formula	space group	case	functional	result
Hf2N2O	C2/m	+1% isotropic strain within the (001) plane	r2SCAN	d_max from Hf to its first coordination shell 2.428 angstrom; out-of-plane strain normal to (001) -0.672 %
Cu4Cd2HfSnS8	Amm2	+1.6% uniaxial strain along [100]	HSE06	d_max from Hf to its first coordination shell 2.399 angstrom; average strain perpendicular to the loading direction -0.553 %